Formula & System & Method & Remark & Energy of the transition state relative to the gas-phase reactant [eV] \\
\hline
N$_{2}$* → 2 N* on CN-precovered Mo(110) (5.3 CN/nm²) & 1.12 nm² cell & RPBE//rev-vdW-DF2 & the layer rearranges into a higher form than its reference, and a lower one may exist; any barrier to entering the layer is left out & 0.96 \\